First-principles data

crystal; system; theory; remark; result
dangling bond of N3≡Ga• type near the SiO₂ interface with both polar faces of Al₀.₂₅Ga₀.₇₅N; 0.6 Å into the Al0.25Ga0.75N from interface 1, the metal face, (0001), of Al0.25Ga0.75N against SiO2, total charge 0, reaction: among the atoms of Ga-H + HF, a step that breaks Ga-H and O-H and forms Al-F, Ga-O, Ga-O and H-H; HSE06; "one path at one site in one model; a more direct path may be much lower; may include a change elsewhere in the stack; more than one step, with one saddle converged; not checked against measurements"; energy of the transition state relative to the neutral passivated site alone and HF in the gas -0.19 eV
a Si dangling bond (backed by three O) near the interface of SiO2 on Si(110); 4.3 Å into the amorphous SiO2 from interface 2, total charge 0, reaction: Si-H + HF → Si-F + H2; HSE06; "one path at one site in one model; not checked against measurements"; "energy of the transition state relative to the neutral passivated site alone and HF in the gas 1.52 eV; energy of the final state relative to the neutral passivated site alone and HF in the gas -1.08 eV; reaction energy from separated reactants to separated products -1.25 eV"